Computed values

When the gas-phase dissociation C5Me5H → C9H13 (SMILES CC1=C(C)C(C)=C(C)[CH]1) + CH3 (parent molecule: pentamethylcyclopentadiene) is calculated with CCSD(T)//ωB97X-D3(BJ) (remark: not checked against measurements), the bond dissociation energy at 0 K is 2.94 eV.